DFT results

At the DFT-PBE level, a (111)-oriented film of In (around 10 angstroms thick, outermost indium swapped out for strontium) (remark: doubtful) shows a D(E) averaged from about 0.2 eV below to about 0.2 eV above E_F of 0.822 states/eV per atom.

According to DFT-PBE, the (110) surface of MgLaAuAl (F-43m) (10.2 Å film) has a D(E) averaged from about 0.2 eV below to about 0.2 eV above E_F of 0.694 states/eV per atom.

At the DFT (r2SCAN) level, C4HfNbTa2 (C2/m) shows a D(E) averaged from about 0.2 eV below to about 0.2 eV above E_F of 0.288 states/eV per atom.

At the DFT-PBEsol level, the (111) antifluorite BBe2 surface (7.9 Å thick) shows a D(E) averaged from about 0.2 eV below to about 0.2 eV above E_F of 0.173 states/eV per atom.